Calculated properties

Calculations on oxygen-vacancy–sulfur complex near the interface of an amorphous HfO2 film on amorphous In2O3 (within non-crystalline In2O3, 2.4 Å from interface no. 1) with DFT-r2SCAN (remark: one site in one model; one charge is only metastable; the glass itself may hold the carrier; includes a wider rearrangement of the stack; its depth differs with its charge; the same calculation in HSE06 missed its lab check) yield a thermodynamic transition level ε(+4/0) relative to the valence band maximum of amorphous In2O3 of 1.30 eV and a thermodynamic transition level ε(+2/+1) relative to the valence band maximum of amorphous In2O3 of 1.78 eV.